Calculated properties

r2SCAN+rVV10 gives the (100) facet of orthorhombic SnS2 (Pnma) a surface energy of 0.35 J/m².

r2SCAN gives the (102) facet of tetragonal Ta2Os (I4/mmm) a surface energy of 2.86 J/m².

r2SCAN predicts that the (101) facet of orthorhombic La5Nd3O12 (I212121) has a surface energy of 0.99 J/m².

r2SCAN predicts that the (010) facet of monoclinic Cu2CdSiS4 (Pc) has a surface energy of 0.37 J/m².

r2SCAN gives the (001) facet of monoclinic Ba2Pd3PtTl2In2 (Pm) a surface energy of 0.76 J/m².

r2SCAN predicts that the (11-20) facet of cubic Pb2AlNbO6 (Fm-3m) (remark: may be polar) has a surface energy of 2.79 J/m².

r2SCAN predicts that the (21-1) facet of monoclinic CoOsSiP7 (Pc) (nonmagnetic calculation) (remark: may be polar) has a surface energy of 1.30 J/m².

r2SCAN+D4 predicts that the (101) facet of orthorhombic AgTe (Pmmn) has a surface energy of 0.29 J/m².

r2SCAN gives the (010) facet of orthorhombic La2NiN (Cmcm) (nonmagnetic calculation) a surface energy of 0.63 J/m².

r2SCAN gives the (0001) facet of hexagonal YPtAs (P63/mmc) a surface energy of 1.42 J/m².

r2SCAN gives the (10-17) facet of β-MoB2 (R-3m) a surface energy of 2.89 J/m².

r2SCAN+rVV10 predicts that the (100) facet of monoclinic Y2C2Sb (C2/m) has a surface energy of 0.81 J/m².

r2SCAN+rVV10 gives the (321) facet of tetragonal Y4Ag2Sb (I-42d) a surface energy of 1.21 J/m².

r2SCAN+rVV10 predicts that the (001) facet of orthorhombic Zn3AsTe2 (Cmc21) has a surface energy of 0.45 J/m².

r2SCAN predicts that the (151) facet of orthorhombic TiPd5In4 (Cmmm) has a surface energy of 0.97 J/m².

r2SCAN+D4 gives the (10-18) facet of trigonal GeSi4H2 (P-3m1) (remark: may be polar) a surface energy of 1.00 J/m².

r2SCAN+rVV10 gives the (100) surface of orthorhombic LaYO3 (Pnma) a surface energy of 1.29 J/m².

r2SCAN predicts that the (001) facet of tetragonal Re2ZnAl (P4mm) has a surface energy of 1.37 J/m².

r2SCAN predicts that the (106) facet of tetragonal FeRh (P4/nmm) has a surface energy of 2.20 J/m².

PBEsol gives the (210) facet of tetragonal MnNb2O3 (P4/mmm) a surface energy of 1.83 J/m².

r2SCAN predicts that the (001) facet of monoclinic BaIrAs2 (P21/m) has a surface energy of 0.80 J/m².

r2SCAN predicts that the (100) facet of triclinic AgAl2F7 (P-1) has a surface energy of 0.56 J/m².

r2SCAN predicts that the (101) facet of tetragonal Nb4O5 (P42/nmc) has a surface energy of 1.81 J/m².

r2SCAN gives the (010) facet of orthorhombic Fe23B6 (Cmmm) a surface energy of 2.48 J/m².

r2SCAN predicts that the (110) facet of monoclinic Si33C31 (Pm) has a surface energy of 2.31 J/m².

r2SCAN+rVV10 predicts that the (010) facet of monoclinic GdAg12Cd12Ga11Te36 (Cm) has a surface energy of 0.35 J/m².

r2SCAN predicts that the (110) facet of orthorhombic Ni2Pt7 (Immm) has a surface energy of 1.68 J/m².

r2SCAN+D4 gives the (001) facet of tetragonal Cu2TaS4 (I-42m) a surface energy of 0.14 J/m².

r2SCAN gives the (10-17) facet of rhombohedral NaTbS2 (R-3m) a surface energy of 0.56 J/m².

r2SCAN predicts that the (121) facet of orthorhombic SrSnO3 (Pnma) has a surface energy of 1.40 J/m².

r2SCAN gives the (0001) facet of trigonal Ti2TaGa2C2 (P-3m1) a surface energy of 1.22 J/m².

r2SCAN+rVV10 gives the (203) facet of orthorhombic Mo3TeS5 (Cmc21) (remark: may be polar) a surface energy of 1.14 J/m².